GeH in P-3m1, sheet, 2 layers
functional: rev-vdW-DF2
E_vac − E_CBM: 4.16 eV

WGeSi in I4mm, (110) surface, 9.2 Å film
functional: DFT (PBEsol)
surface energy σ: 2.21 J/m^2